formula & space group & case & method & remark & conduction-band effective mass [m_0] & measured \\
\hline
MgZnW2O8 & P2 & -1.2% uniaxial strain along [001] & DFT (PBE) & - & 1.59 & - \\
Bi$_2$Sb$_2$S$_3$Te$_3$ & Cm, #8 & -1% (010) biaxial strain & DFT-LDA & doubtful: the gap is so narrow that the bands may be inverted & 0.16 & - \\
HgZnSeTe & P3m1 & - & mBJ & - & 0.09 & - \\
alpha-quartz SiO$_2$ & - & - & DFT-LDA & - & 0.49 & SiO2 (amorphous): electron mass 0.5 m_e (film, tunnelling effective mass, thermally grown thin oxide, Fowler-Nordheim tunnelling) \\
SnWO5 & Cc & - & MS2 & - & 1.33 & - \\
PbSrHfTiO$_6$ & F$\bar{4}$3m, #216 & - & WC & - & 0.65 & - \\
ScAlN2 & P3m1 & - & DFT (PBE) & - & 0.30 & - \\
ScYAl$_2$O$_6$ & P$\bar{3}$m1, #164 & -1% (0001) biaxial strain & GLLB-SC & - & 0.47 & - \\
HfZr3O8 & Amm2 & -0.5% biaxial strain in the (010) plane & DFT (PBEsol) & - & 0.78 & - \\
SnGe$_3$HfSiN$_8$ & Pm, #6 & uniaxial strain ∥ [100]: -0.75% & DFT (PBE) & - & 0.27 & - \\
BiGaS3 & P21/m & - & DFT (PBEsol) & - & 0.40 & - \\
WO$_2$Cl$_2$ & Pmc2$_1$, #26 & uniaxial ε_[100] = -3%, ε$_⊥$ = 0 & DFT (PBEsol) & doubtful & 0.65 & - \\
Pb5HgS6 & P-6m2 & - & WC & doubtful: the gap is so narrow that the bands may be inverted & 0.31 & - \\
RbCsGeF6 & P3m1 & - & vdW-DF & - & 0.81 & - \\
wurtzite GaN & P6$_3$mc, #186 & +1.5% biaxial strain in (0001), no Poisson relaxation & DFT (PBE) & - & 0.14 & unstrained GaN (wurtzite, P63mc): electron mass 0.2 m_e (300 K) \\
AgCu3O2 & R-3m & - & r2SCAN+D4 & - & 1.11 & - \\
Ba$_2$SrSeO$_6$ & R$\bar{3}$, #148 & in the unit cell of Ba$_2$SrTeO$_6$ & r2SCAN meta-GGA & - & 0.49 & - \\
beta-NaFeO2-type LiInSe$_2$ & - & -3% (010) biaxial strain & DFT (PBEsol) & - & 0.21 & - \\
K$_4$CuAgP$_2$ & C2/m, #12 & - & DFT (PBE) & - & 0.39 & - \\
ordered Zr$_{0.5}$Ti$_{0.5}$O$_2$ & P2$_1$/m, #11 & P = 3 GPa & DFT (PBEsol) & doubtful: the cell's symmetry or starting geometry may have kept it from a lower structure & 1.10 & - \\
Ta3SbN4O4 & Cm & - & LDA+U & doubtful & 0.93 & - \\
rhombohedral BiFeO$_3$ & - & +0.75% (0001) biaxial strain & DFT (PBEsol) & - & 4.27 & - \\
GeSi2O6 & C222 & +1% uniaxial strain along [100], other dimensions held & r2SCAN meta-GGA & - & 0.53 & - \\
Na3AlP2 & C2/c & - & DFT (PBEsol) & doubtful: it relaxed to a cell whose proportions differ from the given one's by over 8% & 0.22 & - \\